Simulation summary

- barium tetragermanate [P321]: r2SCAN meta-GGA energy above hull 0.0 meV/atom, cohesive energy 5.18 eV/atom, density 5.10 g/cm³ [experiment: BaGe4O9 (hexagonal): density = 5.09 g/cm³]
- Al2GeTe4 [I-4]: HSE06 hybrid DFT electronic permittivity 8.82, refractive index 2.97, birefringence 0.262, reflectance below the gap 0.246, electronic polarisability 40.2 Å³ per formula unit
- NiTeO4 [Imma]: r²SCAN+U rms displacement at 298 K (Ni, a) 0.076 Å, rms displacement at 298 K (Ni, b) 0.076 Å, rms displacement at 298 K (Ni, c) 0.075 Å, rms displacement at 298 K (Te, a) 0.075 Å, rms displacement at 298 K (Te, b) 0.054 Å, rms displacement at 298 K (Te, c) 0.067 Å
- SrLiP [P6_3/mmc], temperature: 600 K: r2SCAN meta-GGA lattice thermal conductivity (a) 1.8 W/(m K), lattice thermal conductivity (b) 1.8 W/(m K), lattice thermal conductivity (c) 1.7 W/(m K)
- TiPtO4 [I4_1md], electrons: r²SCAN+SOC (remark: The undoped crystal's own electrons and holes change the coefficient by 10 μV/K or more up to 10¹⁸ per cm³ at 900 K, and the second set's often at heavier doping and lower temperature too. Those values hang on the gap, and on giving electrons and holes the same relaxation time. r2SCAN usually makes a gap too narrow. HSE06 gives these bands a gap of 2.34 eV) Seebeck coefficient at 900 K (doping 1e+18 per cm³) -491 μV/K, Seebeck coefficient at 900 K (doping 1e+19 per cm³) -515 μV/K, Seebeck coefficient at 900 K (doping 1e+20 per cm³) -324 μV/K, Seebeck coefficient at 900 K (doping 1e+21 per cm³) -151 μV/K
- SrLaCuTeSe2 [Cmcm]: r²SCAN+rVV10 (remark: has imaginary modes; without LO-TO splitting) highest zone-center phonon 188 cm-1
- thallium(I) oxalate [P2_1/c]: r2SCAN meta-GGA energy above hull 43 meV/atom, cohesive energy 4.98 eV/atom, density 6.40 g/cm³, formation energy with spin-orbit coupling -1.089 eV/atom
- Ta2BaK2O7 [I4/mmm]: r2SCAN meta-GGA highest phonon frequency 881 cm-1, highest longitudinal phonon frequency at gamma 828 cm-1, mean phonon frequency 301 cm-1, Debye temperature of the mean phonon frequency 577 K, widest phonon gap 31 cm-1, zero point energy 55.9 meV/atom
- MnAsS4 [C2/m], temperature: 600 K: r²SCAN+rVV10 (remark: metallic, and in good metals electrons carry most of the heat; the lattice part leaves out scattering by electrons, so may be too high) lattice thermal conductivity 7.1 W/(m K), isotopically pure lattice thermal conductivity 7.1 W/(m K), lattice thermal conductivity in 100 nm grains 5.1 W/(m K), lattice thermal diffusivity 3.4 mm²/s, isochoric heat capacity 2.09 MJ/(m³ K), heat capacity weighted anharmonic linewidth percent of frequency 2.1
- CrPdO4 [Cmmm], temperature: 600 K: r2SCAN meta-GGA lattice thermal conductivity within one 100 nm grain (a) 8.5 W/(m K), lattice thermal conductivity within one 100 nm grain (b) 10 W/(m K), lattice thermal conductivity within one 100 nm grain (c) 19 W/(m K)
- Cu6La4CaS10 [P-1]: r²SCAN+SOC undoped carriers of each sign (900 K) 6e+15 per cm³
- PtSrO3 [Cmcm]: r2SCAN meta-GGA static dielectric constant 12